DFT results

According to PBEsol, a monoclinic Ga3Co4Hf2(001) slab in C2/m, #12 (7.8 Å film) has a net moment of 0.0 μB per atom.
At the PBEsol+SOC level, cubic TmMg in Pm-3m, #221 shows a net moment of 0.5 μB per atom.
At the r2SCAN level, a tetragonal VTi2Ge2(100) slab in P4/mbm, #127 (9.8 Å film) shows a net moment of 0.5 μB per atom.
According to LDA, the (110) surface of PuRu in Pm-3m (7.0 Å film) (remark: doubtful) has a net moment of 2.2 μB per atom.
According to r2SCAN, a hexagonal PdEuP(11-20) slab in P6_3/mmc, #194 (6.2 Å film) has a net moment of 2.2 μB per atom.
According to PBEsol, a (10-10) film of RbVBr3 (about 13 Å thick, with Na for the outermost Rb) has a net moment of 0.6 μB per atom.
At the HSE06 level, Sm6O6TeS2 in P-31m shows a net moment of 2.0 μB per atom.
At the PBEsol level, a (001)-oriented surface of cubic manganese hexafluorotitanate (MnTiF6) in Fm-3m, #225 (11.9 Å film) shows a net moment of 0.6 μB per atom.